At the DFT-r2SCAN level, Na3Li3TePo2 (space group Imm2) (remark: doubtful) shows a harmonic average of the effective mass of holes over crystal directions of 0.530 m_0.